First-principles data

When CaSeO₂ in P3 (element: Se) is calculated with r2SCAN, initial state alone, the site-averaged Se 3d5/2 BE (initial-state approximation) is 54.39 eV and the span of 3d5/2 core-level energies over all selenium sites without final-state effects is 5.20 eV.

When beta-Ga2Se3 in Cc (element: Se) is calculated with r2SCAN, initial state alone, the site-averaged Se 3d5/2 BE (initial-state approximation) is 53.14 eV and the span of 3d5/2 core-level energies over all selenium sites without final-state effects is 0.83 eV.